{"formula": "(100) surface of TiN, initially bare, where 2.8 N per nm² are each replaced by 2 O", "case": "recoil ejection of TiO3 from the surface, kick along the outward normal to the group TiO3 as a whole with ligands that it shared with its neighbours, which has 3 Ti-N and 8 O-Ti bonds to the surface and whose Ti lies 1.64 Å below the highest atom, 0.71 nm² cell at 0 K, one trajectory after a recoil of 19.26 eV", "xc": "r²SCAN molecular dynamics", "m(TiO3) within the atomic spheres at t = 98.7 fs [μ_B]": 0.83, "m(TiO3) within the atomic spheres at t = 127.68 fs [μ_B]": 0.90, "m(TiO3) within the atomic spheres at t = 161.36 fs [μ_B]": 1.27}